DFT results

BaNd2ZnO5 [I4/mcm, #140] / PBE (remark: of the electrons alone, at long wavelengths) / refractive index: 2.19 / optical birefringence: 0.0193
ZnWO4 [P2/c, #13] / RPBE (remark: it relaxed far from the starting structure; of the electrons alone, at long wavelengths) / refractive index: 1.93 / optical birefringence: 0.489 [measured: refractive index 2.19 (single crystal, at 633 nm)]
beryllonite (NaBePO4) [P21/c, #14] / HSEsol (remark: of the electrons alone, at long wavelengths) / refractive index: 1.55 / optical birefringence: 0.00983 [measured: refractive index 1.55 (beryllonite, at 589 nm, birefringent), size of the birefringence 0.009 (beryllonite, single crystal, at 589 nm)]
cubic double perovskite Sr2AlNbO6 / RPBE (remark: of the electrons alone, at long wavelengths) / refractive index: 2.14 / optical birefringence: 0.000
Be3Al2Si6O18 [P6/mcc], on the r2SCAN structure / r2SCAN with independent particles and r2SCAN's gap, at 589 nm / refractive index: 1.58 / optical birefringence: 0.00272 [measured: refractive index 1.58 (beryl, single crystal, at 589 nm), size of the birefringence 0.006 (beryl, single crystal, at 589 nm)]
Ni3(BO3)2 [Pnnm, #58], structure optimized with r2SCAN+U / r2SCAN+U with independent particles and r2SCAN+U's gap, at long wavelengths / refractive index: 1.94 / optical birefringence: 0.0393
NaCl-type KI, using the r2SCAN-rVV10 relaxed structure / r2SCAN+rVV10 with independent particles and G0W0's gap, at long wavelengths / refractive index: 1.64 / optical birefringence: 0.000 [measured: refractive index 1.6666 (B1, at 589 nm)]
barite-type SrSO4, structure relaxed at the r²SCAN level / r2SCAN with independent particles and r2SCAN's gap, at 589 nm / refractive index: 1.71 / optical birefringence: 0.0224 [measured: refractive index 1.63 (celestite, at 589 nm), size of the birefringence 0.009 (celestine, at 589 nm, gamma minus alpha)]
B1 CaS / LDA (remark: of the electrons alone, at long wavelengths) / refractive index: 2.32 / optical birefringence: 0.000
wurtzite AlN [P63mc] / HSE06+D3 (remark: of the electrons alone, at long wavelengths) / refractive index: 2.03 / optical birefringence: 0.0444 [measured: refractive index 2.15 (wurtzite, 300 K, infrared)]
LiGaO2 [Pna21], on the r2SCAN+rVV10 structure / r2SCAN (remark: of the electrons alone, at long wavelengths) / refractive index: 1.76 / optical birefringence: 0.0314 [measured: refractive index 1.7477 (single crystal, at 500 nm, least principal value)]
TbFeO3 [Pnma, #62] / PBE (remark: of the electrons alone, at long wavelengths) / refractive index: 3.38 / optical birefringence: 0.201